Calculated properties

Crystal  Symmetry  Case  Theory  Remark  Result
elementary step HCOOH* → CHOH* + O* on Mo(110) precovered with 2.3 cyclopentadienyl groups per nm²  -  1.75 nm² cell  r²SCAN+rVV10//rev-vdW-DF2  the same calculation in rev-vdW-DF2 missed its lab check on clean surfaces' barriers; the barrier may be too high, as the path starts above the reactants' lowest state  barrier height from the adsorbed reactant to the transition state 0.50 eV; reverse activation energy relative to the separately adsorbed products 1.87 eV
β-Si3N4(0001) with a mixed termination of 6.0 NH2 nm⁻² and 6.0 NH nm⁻²  -  etch step (*N)2(*NH)TiF + HF(g) + H2O(g) → (*N)2TiF2···*NH2 + H2O(g) (HF adding across the Ti-N back bond (to *NH), with H2O as the proton's relay; Ti in place of the reacting Si atom), 1.50 nm² cell  HSE06-D3(BJ)//r²SCAN+rVV10 with a ωB97M-V cluster correction  r2SCAN+rVV10 missed its lab check on barriers; a lower path may exist  activation energy E_a with respect to the adsorbed reactant state 0.91 eV; E_TS (relative to separated reactants) -0.27 eV; reverse barrier from the adsorbed products 1.02 eV
an O vacancy in amorphous InGaZnO4 of low density (4.75 g/cm³)  -  168-atom sample no. 2  HSE06 (relaxed in HSE06) + transition-state theory with r²SCAN prefactors  a learned potential made the glass; not checked against measurements; the highest saddle's energy is only estimated  log10(D [cm²/s]) (q = +2, T = 100 °C) -24.5; log10(D [cm²/s]) (q = +2, T = 200 °C) -19.5; log10(D [cm²/s]) (q = +2, T = 300 °C) -16.2; log10(D [cm²/s]) (q = +2, T = 400 °C) -14.0
the reaction BH2F* → BHF* + H* on Rh(111)  -  -  r²SCAN+rVV10//rev-vdW-DF2  the same calculation in rev-vdW-DF2 missed its lab check; the path may rise further; only an estimate, as no saddle converged; the slab's lower magnetic state isn't used; further bonds break past the saddle  barrier height from the adsorbed reactant to the transition state 0.00 eV; transition-state energy referenced to the vapor-phase reactant -0.13 eV
Pb  Fm-3m  -  TASK  not checked against measurements; the lattice has imaginary phonons at 295 K in one or more functionals  areal ballistic conductance for transport normal to the (001) plane 0.948 ×10¹⁵ S/m²; areal ballistic conductance for transport normal to the (110) plane 0.858 ×10¹⁵ S/m²; areal ballistic conductance for transport normal to the (111) plane 0.906 ×10¹⁵ S/m²; ballistic conductance per area, mean over all planes 0.905 ×10¹⁵ S/m²
amorphous In-Ga-Zn oxide (In:Ga:Zn = 1:3:6)  -  H atom (neighbours Zn at 1.69 Å (which has 3 O), Zn at 1.70 Å (3 O); nearest O at 2.54 and 2.56 Å) at interstitial H (charge -1; as H on metal; nearest metals Zn at 1.7 Å, Zn at 1.7 Å, Ga at 2.6 Å, Zn at 2.7 Å and Ga at 3.0 Å)  DFT (r2SCAN)  such values missed their lab check, which had only other elements; a learned potential made the glass; usually not the lowest form at this charge  ²H quadrupolar coupling constant (C_Q) 0.052 MHz; asymmetry parameter of the nuclear quadrupole interaction 0.50
rock-salt magnesium oxide  -  complex of a vacancy on the magnesium sublattice and hydrogen in an interstitial position, charge 0, spin 1/2, about C4v symmetry, nucleus: O with 6 Mg at 2.08 to 2.15 Å, 2.94 Å from the atom with the most spin, mean of 4 alike  hybrid DFT (HSE06)  HSE06, which gave the structure, may spread the hole too far  site-projected net spin of p character (PAW sphere) 0.025 electrons
C2H4/TaSi2(10-12) (Si-terminated)  -  -  rev-vdW-DF2  this method missed its lab check on binding energies  adsorption Gibbs free energy ΔG_ads(T, p) at T = 200 °C and p = 10 Pa, harmonic approximation 0.21 eV; adsorption Gibbs free energy ΔG_ads(T, p) at T = 300 °C and p = 10 Pa, harmonic approximation 0.47 eV; adsorption Gibbs free energy ΔG_ads(T, p) at T = 400 °C and p = 10 Pa, harmonic approximation 0.73 eV